According to harmonic transition-state theory on rev-vdW-DF2, cyclo[C(CH2CH3)(SiCl)CHCHCHCH]* decomposition to adsorbed ethylcyclopentadienyl and SiCl* over Co/Si-terminated CoSi2(110) (remark: this method missed its lab check on barriers) has a log10 of the forward rate coefficient in s⁻¹ at 200 °C of 6.3, a log10 of the forward rate coefficient in s⁻¹ at 300 °C of 7.6, a log10 of the forward rate coefficient in s⁻¹ at 400 °C of 8.5 and a log₁₀(k_−1/s⁻¹), reverse step, per site with θ = 1 for each reacting adsorbate, T = 300 °C of 3.0.
At the HISS level, Y replacing Zr complexed with a H interstitial defect in hafnium zirconate (HfZrO4) (Pc, No. 7) (net spin moment: 1 μB for charge -1, 0 μB for charge -2, metastable defect configuration for charge -1) (remark: one charge is never the lowest (negative U); such barriers missed their lab check, and real ones can be far lower) shows a classical activation energy for electron capture at charge -1, from the CC diagram of 0.07 eV and a Marcus barrier for electron capture in charge state -1 of 0.15 eV.
At the RPBE ΔSCF on r2SCAN+rVV10 geometries level, a C atom (bonded to H, 2 C and Ru; C-C 1.41 to 1.43 Å, C-Ru 2.27 Å; one of 5 alike) of intact adsorbed RuCp2 on clean Rh(111) surface (adsorption density 1.01 nm⁻²) (remark: its lab check passed, but had no case like this; partly dissociated, with a bond stretched by over 18%; at best metastable, as a reacted form is lower) shows a C 1s core-level binding energy (CLBE, Fermi-level reference, aligned to one measured peak) of 284.47 eV.
At the ωB97M-V/SMD//B3LYP-D4 level, the aqueous cleavage of the Sn-O bond of Sn(OH)3-OSn(OH)3 (a cluster model of SnO2) by water (6 further explicit waters, in pure water, hydrolysis) (remark: this method missed its lab check; a structure keeps a stray imaginary mode; the metal has fewer neighbors than in many solids, so may react far more easily than its film; the metal may hold too few waters; ωB97M-V's barriers on metals are below measured ones; forms with a further bridge, which can be much lower, were left out) shows a ΔG‡(25 °C, largest rise from reactants or any earlier minimum) of 56.9 kJ/mol and a per-bond log10 TST rate (rate in s⁻¹) in water alone at T = 25 °C of 2.8.
At the HSE level, Ge on Al's site next to Hf on Al's site in wurtzite AlN (P63mc) (charge -1, spin 1/2, about Cs symmetry, nucleus: Al with 4 N at 1.88 to 1.90 Å, 5.3 Å from the atom with the most spin, mean of 2 alike) (remark: the isotropic part lacks core polarization) shows an isotropic hyperfine parameter a for ²⁷Al of 9.98 MHz and a b(²⁷Al) = (A_∥ − A_iso)/2 of 0.73 MHz.
At the transition-state theory on rev-vdW-DF2//r2SCAN+rVV10 level, the etch step (*Ge)(*GeH)(*Si)Si(OH) + HF(g) + H2O(g) → (*GeH)(*Si)SiF(OH) + *GeH + H2O(g) (HF breaking the Si-Ge back bond, with H2O as the proton's relay) on Si0.5Ge0.5(100) fully covered by OH–Si–Ge–H dimers, with the adsorbates on alternating sides of the row (reactant geometry at Si: r(Si–O) = 1.66, r(Si–Si) = 2.36, r(Si–Ge) = 2.39 and 2.47 Å, scissile bond 2.39 Å, A_cell = 1.22 nm²) (remark: r2SCAN+rVV10 missed its lab check on barriers; one random arrangement of the alloy) shows a log10 of the elementary-step rate constant in s⁻¹ from the adsorbed state at T = 25 °C of -14.7, a log10 of the elementary-step rate constant in s⁻¹ from the adsorbed state at T = 250 °C of -3.1 and a log10 of the elementary-step rate constant in s⁻¹ from the adsorbed state at T = 600 °C of 3.0.
According to r2SCAN molecular dynamics, the recoil ejection of Hf from the surface of reconstructed bare m-HfO2 (001), with O swapped for 2 F at 0.9 nm⁻² (Hf kicked along the outward surface normal with 18.36 eV, bonded by 5 Hf-O and 1 Hf-F bonds, 1.20 Å beneath the topmost atom, 1.06 nm² supercell, T = 0 K, single trajectory) has a HfFO2 desorption angle, measured from the normal as it comes clear of 19 deg, an in-plane translational energy of HfFO2 on leaving the surface of 0.26 eV, a ro-vibrational KE of HfFO2 upon detachment from the surface of 1.02 eV, a slab KE as the HfFO2 fragment clears the surface of 1.54 eV and a maximum displacement magnitude among slab atoms when the HfFO2 has just cleared the surface of 1.30 Å.
At the r2SCAN on HSE06 geometries level, Li on Ga's site next to Si on Ga's site in β-Ga2O3 (C2/m) (charge 0, spin 1/2, on the Ga site with 4 O at a mean 1.84 Å and the Ga site with 4 O at a mean 1.84 Å, about C1 symmetry, nucleus: Ga with 4 O at 1.83 to 1.86 Å, 3.3 Å from the atom with the most spin) (remark: the isotropic part lacks core polarization; in a test radical the isotropic part was over 25% off the all-electron value) shows a ⁶⁹Ga isotropic hyperfine coupling of -19.3 MHz and a Ga-69 dipolar hyperfine constant A_dip (A∥ = A_iso + 2A_dip) of 0.61 MHz.
At the HISS level, the C_Si–H complex near the Si(001)/Si3N4 interface (3.8 Å from interface 1 on the Si side) (remark: one site in one model; not checked against measurements) shows a defect passivation energy with chemical potentials set by H2 molecules (Fermi energy at Si midgap, negative if exothermic) of -0.70 eV.
At the RPBE-D3//r2SCAN+rVV10 level, SiH3(NMe2) adsorbed on bare β-Si3N4(10-10) (coverage 0.76 × 10¹⁴ cm⁻², molecular state) (remark: not checked against measurements; at best metastable, as a reacted form is lower in r2SCAN+rVV10) shows an adsorption energy (negative if bound) of -2.47 eV.
At the optB86b-vdW on r2SCAN geometries level, Mn replacing C in cubic zirconium monocarbide (ZrC) (Fm-3m, No. 225) (chemical-potential range limited by precipitation of the pure elements or by vacancies forming spontaneously, without other compounds as competing phases) (remark: not checked against measurements) shows a heat of solution of bulk manganese at the Zr-rich limit of 4.69 eV and a heat of solution of bulk manganese at the C-rich limit of 5.88 eV.
According to PBEsol on r2SCAN geometries, an interstitial Au solute atom in hydrogen-containing amorphous silicon nitride (SiN:H, 20% H) (electron chemical potential at midgap) (remark: not checked against measurements; the glass is a bond-switching model; no lower charge was tried; the guest binds to a flaw of the glass in some cells; this method may prefer other sites) has an energetically favoured charge state of 1 e.